Computed values

Task: estimate the SCAN result for M'-LuTaO4 in P2/c (+0.75% biaxial strain in the (010) plane).
Answer: calculated direct gap Eg,dir 4.795 eV

Task: estimate the HSE06+D3(BJ) result for RhTeBr in C2/m.
Answer: calculated direct gap Eg,dir 1.484 eV

Q: What does GGA-PBEsol give for RbKNaP in P63mc?
A: The calculated direct gap Eg,dir is 0.342 eV.

Task: estimate the r²SCAN result for ZnGaNO in Pca21 (uniaxially strained by +1.5% along [100]).
Answer: calculated direct gap Eg,dir 1.661 eV

Q: What does GW (G₀W₀@r2SCAN) give for CaAl2As2 in P63/mmc?
A: The calculated direct gap Eg,dir is 2.099 eV.

Task: estimate the r²SCAN result for InCdGaF6 in P312.
Answer: calculated direct gap Eg,dir 3.060 eV

Task: estimate the evGW@r2SCAN result for ordered Ge0.75Si0.25C in P-6m2 (uniaxially strained by -1% along [11-20]).
Answer: calculated direct gap Eg,dir 2.283 eV

Task: estimate the r2SCAN0 result for MgAgGaSe3 in Cm.
Answer: calculated direct gap Eg,dir 2.252 eV